DFT results

PtTa4 [Fmmm, no. 69] by r²SCAN -> density of states within about 0.4 eV of the Fermi level 0.950 states/eV per atom
Ag3Sb [Pmmn, no. 59] by WC -> density of states within about 0.4 eV of the Fermi level 0.253 states/eV per atom